DFT results

Formula  Space group  Case  Functional  Remark  Result
SnHfGe2  #160  -  DFT (r2SCAN)  doubtful: it includes the strain energy of another functional's geometry  E_form 0.0 eV/atom
HfZrO4  R-3m  -  SevenNet-l3i5 (machine-learned potential)  -  atomic volume 11 Å3/atom
ZrGe2SiO8  #44  at 4 GPa  DFT (LDA)  -  CBM effective mass 0.34 m_e
Mg6CdZnO8  P2/m  +1.5% biaxial strain in the (010) plane  AM05  -  computed min. direct gap 2.611 eV
Ga2AlAs3  P-4m2  +4.5% biaxial strain in the (110) plane, other dimensions held  DFT (PBEsol)  doubtful  energy relative to the unstrained structure 41.89 meV/atom
AuCu3-type ThSn3  -  -3% biaxial strain in the (001) plane  PET-MAD-S 1.6 (machine-learned potential)  -  energy relative to the unstrained structure 10.35 meV/atom; average in-plane stress (σ_xx + σ_yy)/2 (tensile > 0) -2.594 GPa
AgBiSeTe  #160  +2.4% biaxial strain in the (11-20) plane  rSCAN  doubtful: the k-points may have missed a band edge, or a crossing of bands  CBM effective mass 0.37 m_e
Ba2HfTaO6  P4/mmm  -3.6% uniaxial strain along [001]  DFT (PBEsol)  -  computed E_g 0.0 eV
vacancy-ordered double perovskite cesium hexaiodostannate  -  +2% uniaxial strain along [111]  PET-OMat-S (machine-learned potential)  without LO-TO splitting  ω_max(Γ) 150 cm⁻¹
Hg6Si2O7  -  isolated sheet, -1.2% uniaxial strain along a shortest lattice vector  DFT (PBE)  -  IP 5.6 eV
CuZr  Pm-3m  -  PET-MAD-S 1.6 (machine-learned potential)  -  atomic volume 17 Å3/atom
LaTi2SbO6  #8  -  SevenNet-l3i5 (machine-learned potential)  without LO-TO splitting  ω_max(Γ) 567 cm⁻¹